Simulation summary

crystal	symmetry	functional	net magnetic moment [μB/atom]
BeCN$_{2}$	#119	r2SCAN meta-GGA	0.00